First-principles data

Compound  Symmetry  Case  Method  Mean atomic volume [A^3/atom]
orthorhombic Sn$_2$SiGe$_3$  Imm2, orthorhombic  ε$_{biax}$ = +1% in the (001) plane  GFN1-xTB (tight binding)  26.6
trigonal Mo$_4$SSe$_7$  P3m1, trigonal  ε$_{biax}$ = +2% in the (0001) plane  PET-MAD-S 1.6+D3(BJ) (machine-learned potential)  21.0